Calculated properties

* gallium zinc oxide (amorphous, 2 Ga per 1 Zn), O atom (bonded to 2 Ga and 1 Zn; 2.54 Å from the defect) at interstitial H (charge -1; as a hydroxyl; nearest metals Ga at 2.3 Å, Zn at 2.4 Å, Ga at 2.5 Å, Ga at 2.5 Å and Zn at 2.7 Å): DFT (r2SCAN) (remark: not checked against measurements; a learned potential made the glass; metals trap two of the electrons; includes a lasting rearrangement of the glass; without the cell's charged background, about 0.2 eV higher per unit of positive charge; with the core hole its sign may differ) initial-state ΔBE(O 1s) vs. the O mean in the defect-free film -0.44 eV, ΔEB(O 1s, initial state) with respect to the same site in the defect-free cell -0.03 eV
* transition state of the gas-phase abstraction Cu(dmap)2 + OH → Cu(CH3N(CH3)CH2C(CH3)O)(dmap) + H2O, singlet path; dmap: 1-dimethylamino-2-propoxide: ωB97X-D3(BJ) (remark: spin-contaminated) magnitude of the net spin population on the first reactant's atoms 0.30
* SiH3Cl adsorbed on Si-terminated IrSi(011) (axes b < a < c) precovered with 2.5 CH2CHCH2 per nm², 1.57 nm² cell: rev-vdW-DF2 (remark: this method missed its lab check on clean surfaces; an adsorbed state may be short-lived) ΔE_ads relative to the clean surface (positive = weaker adsorption) 0.08 eV
* amorphous InGaZnO_x (In/Ga/Zn molar ratio 1/3/6), O atom (bonded to 1 Ga and 3 Zn; 3.34 Å from the defect) at an O vacancy (charge +2; the missing O was bonded to 2 Ga and 2 Zn; nearest metals Zn at 2.1 Å, Ga at 2.5 Å, Zn at 2.5 Å, Ga at 3.3 Å and Ga at 3.3 Å): LAK on r2SCAN geometries (remark: such values missed their lab check; a learned potential made the glass; includes a lasting rearrangement of the glass) ¹⁷O quadrupolar coupling constant C_Q -1.92 MHz